First-principles data

Ga₂SeS (Imm2, orthorhombic) by rev-vdW-DF2 -> m_e* 0.15 m_e
Cd₈Te₃Se₄S (Cm, monoclinic) by r2SCAN -> m_e* 0.10 m_e
CoTeBr (C2/m) by r2SCAN+rVV10 (remark: doubtful) -> m_e* 0.60 m_e
Bi₄Sb₂Se₄S₂Te₃ (P-1, triclinic) by r2SCAN+D3(BJ) -> m_e* 0.15 m_e
LaH₂Cl (R-3m, rhombohedral) by rVV10 -> m_e* 3.00 m_e
B1 MgTe by r2SCAN (remark: doubtful) -> m_e* 0.23 m_e
BSi₂P (I-42d, tetragonal) by LDA (remark: doubtful: the gap is so narrow that the bands may be inverted) -> m_e* 0.30 m_e
HfZrS₂Se₂ (Pm, monoclinic) by r2SCAN+D3(BJ) (remark: doubtful) -> m_e* 0.62 m_e